Calculated properties

When a neutral vacancy on the N sublattice in trigonal Y2ScN3 in P-3m1, no. 164 is calculated with r2SCAN with the RPA's correction, the V_N formation energy (RPA-corrected) is 2.92 eV.
When a neutral N vacancy in LiSrN in P42/mmc is calculated with r2SCAN with the RPA's correction, the V_N formation energy (RPA-corrected) is 1.89 eV.